Simulation summary

gaseous AlMe2(SMe)⁻, doublet, anion of: (methanethiolato)dimethylaluminium; ωB97X-D3(BJ); q_Hirshfeld(Al) 0.07 e; stockholder (Hirshfeld) charge on each methyl ligand -0.34 e; Hirshfeld charge on the methanethiolato ligand -0.40 e; Hirshfeld spin population on the Al atom 0.73; Hirshfeld spin density on each methyl ligand 0.09; Hirshfeld spin population on the methanethiolato ligand 0.10
gaseous AlFCl, name: chlorofluoroaluminium; ωB97X-D3(BJ); q_Hirshfeld(Al) 0.51 e; q_Hirshfeld(F) -0.30 e; q_Hirshfeld(Cl) -0.20 e; Hirshfeld spin population on the Al atom 0.83; Hirshfeld spin population on the F atom 0.06; Hirshfeld spin population on the Cl atom 0.11